First-principles data

Q: What does r2SCAN-L give for Zn substituting for Nb in cubic perovskite BaNbO3 (Pm-3m) (1 in 8) (remark: doubtful)?
A: The electronic density of states near the Fermi level (within about 0.4 eV) is 0.293 states/eV per atom.

Q: What does PBEsol give for Zr<sub>Sr</sub> in SrNiSn<sub>3</sub> (I4mm) (1 in every 5 substituted)?
A: The electronic density of states near the Fermi level (within about 0.4 eV) is 0.422 states/eV per atom.

Q: What does HSE06 give for neutral V<sub>La</sub> in La<sub>2</sub>Pt<sub>8</sub>P (Cm) (simulation box of 33 atoms)?
A: The electronic density of states near the Fermi level (within about 0.4 eV) is 0.357 states/eV per atom.

Q: What does PBEsol give for neutral Cu<sub>In</sub> (site 1 of 3) in Pd<sub>6</sub>CuIn<sub>5</sub> (C2/m) (simulation box of 24 atoms)?
A: The electronic density of states near the Fermi level (within about 0.4 eV) is 0.387 states/eV per atom.

Q: What does r2SCAN give for neutral V<sub>Ti</sub> (site 3 of 3) in Ti<sub>5</sub>Ru<sub>6</sub>Sb (Immm) (simulation box of 24 atoms) (remark: doubtful: the average over energy may be far from the value at the Fermi level itself, and can even change the other way)?
A: The electronic density of states near the Fermi level (within about 0.4 eV) is 0.417 states/eV per atom.

Q: What does PBEsol give for a neutral Ce-on-Ni antisite in CeNi2Al3 (P6/mmm) (36-atom cell)?
A: The electronic density of states near the Fermi level (within about 0.4 eV) is 1.503 states/eV per atom.

Task: estimate the HISS result for neutral V<sub>Sr</sub> in Sr<sub>2</sub>Pd<sub>4</sub>CuSi<sub>3</sub> (P-4m2) (simulation box of 30 atoms).
Answer: electronic density of states near the Fermi level (within about 0.4 eV) 0.387 states/eV per atom

Q: What does AM05 give for Nb<sub>3</sub>S<sub>4</sub> (P6<sub>3</sub>/m)?
A: The electronic density of states near the Fermi level (within about 0.4 eV) is 0.411 states/eV per atom.

Task: estimate the r2SCAN result for Co substituting for Fe (site 2 of 3) in Hf6Fe5Rh (C2/m) (1 in 10).
Answer: electronic density of states near the Fermi level (within about 0.4 eV) 0.474 states/eV per atom, near-E<sub>F</sub> spin polarization 41.01 %, net spin magnetisation per cell 3.815 μB and maximum local spin moment 1.270 μB

Task: estimate the r2SCAN result for Pd6InSb (P-6m2).
Answer: electronic density of states near the Fermi level (within about 0.4 eV) 0.409 states/eV per atom, Hill-averaged shear modulus G<sub>H</sub> 41.42 GPa, polycrystalline Young's modulus (Hill) 114.5 GPa, elastic modulus C<sub>11</sub> 238.8 GPa, elastic modulus C<sub>12</sub> 128.8 GPa and elastic modulus C<sub>13</sub> 118.7 GPa

Task: estimate the r2SCAN result for Mg<sub>3</sub>CdCu<sub>6</sub>Ga<sub>2</sub> (P3m1).
Answer: electronic density of states near the Fermi level (within about 0.4 eV) 0.225 states/eV per atom and mixing energy relative to Mg<sub>2</sub>Cu<sub>3</sub>Ga and Cd<sub>2</sub>Cu<sub>3</sub>Ga in the P63/mmc structure -7.184 meV atom⁻¹

Task: estimate the HSE06 result for Te<sub>P</sub> in ZrIrP (Pnma) (1 in every 8 substituted).
Answer: electronic density of states near the Fermi level (within about 0.4 eV) 0.201 states/eV per atom

Q: What does r2SCAN give for In<sub>Ga</sub> (4-fold site) in Ba<sub>2</sub>CuGa<sub>3</sub>Ge<sub>4</sub> (C222) (1 in every 9 substituted)?
A: The electronic density of states near the Fermi level (within about 0.4 eV) is 0.279 states/eV per atom.

Task: estimate the BLYP result for Hf<sub>3</sub>TaSiC (Aem2).
Answer: electronic density of states near the Fermi level (within about 0.4 eV) 0.438 states/eV per atom

Task: estimate the r2SCAN result for Mn<sub>Mo</sub> in TiTaWMo (F-43m) (1 in every 8 substituted).
Answer: electronic density of states near the Fermi level (within about 0.4 eV) 1.126 states/eV per atom

Task: estimate the HSE06 result for O<sub>N</sub> in Hf<sub>4</sub>ZnN<sub>2</sub>S (P-6m2) (1 in every 8 substituted).
Answer: electronic density of states near the Fermi level (within about 0.4 eV) 0.261 states/eV per atom

Task: estimate the PBEsol result for Hf2Ti2CN3 (P4/mmm).
Answer: electronic density of states near the Fermi level (within about 0.4 eV) 0.357 states/eV per atom

Task: estimate the LDA result for Zr<sub>Ta</sub> in TaVW<sub>4</sub>Mo<sub>2</sub> (P-4m2) (1 in every 4 substituted).
Answer: electronic density of states near the Fermi level (within about 0.4 eV) 0.498 states/eV per atom

Task: estimate the mBEEF result for Au<sub>4</sub>InBiSb<sub>2</sub> (I4/mmm).
Answer: electronic density of states near the Fermi level (within about 0.4 eV) 0.450 states/eV per atom

Q: What does r2SCAN+rVV10 give for MoSnSe<sub>4</sub> (Pmmn)?
A: The electronic density of states near the Fermi level (within about 0.4 eV) is 0.441 states/eV per atom.

Task: estimate the LDA result for D019 WIr3 (P63/mmc).
Answer: electronic density of states near the Fermi level (within about 0.4 eV) 0.564 states/eV per atom

Task: estimate the LDA result for V5Pt4Pd (P4/mmm).
Answer: electronic density of states near the Fermi level (within about 0.4 eV) 0.902 states/eV per atom

Task: estimate the vdW-DF2 result for Rh<sub>6</sub>Zn<sub>5</sub>B (Immm).
Answer: electronic density of states near the Fermi level (within about 0.4 eV) 0.657 states/eV per atom

Task: estimate the rVV10 result for Nb4SeS7 (P3m1).
Answer: electronic density of states near the Fermi level (within about 0.4 eV) 0.561 states/eV per atom and mixing energy relative to NbSe<sub>2</sub> and NbS<sub>2</sub> in the P-3m1 structure 0.390 meV atom⁻¹